First-principles data

We ran r²SCAN+rVV10 on a Ni adatom on Al(100) (remark: this method missed its lab check on metal adatoms; the adatom is metastable, as it's lower once it enters or rearranges the surface) and found that its adsorption energy from the free atom (negative if bound) is -5.285 eV.

When substitutional Ir on the Ti site (Ir_Ti) in tetragonal perovskite barium titanate is calculated with DD-RSH-CAM (remark: the perfect host is probably unstable at 0 K; a charge may not be stable), the zero phonon line (electron capture at charge 0) is 2.22 eV, the relaxation energy (electron capture at charge 0) is 0.96 eV, the mean phonon energy (electron capture at charge 0) is 81 meV, the lower bound on the Huang Rhys factor (electron capture at charge 0) is 11.8, the classical barrier to nonradiative capture (electron capture at charge 0) is 0.41 eV and the emission peak if radiative (electron capture at charge 0) is 1.26 eV.